Computed values

AgCuO in No. 67; GW (G0W0@LDA) (remark: doubtful: the step to a band edge, which was taken from another method's bands, may not hold here); calculated smallest direct gap: 0.955 eV
CaCo2HfO6 in No. 155; DFT (PBEsol); formation energy: -2.1 eV per atom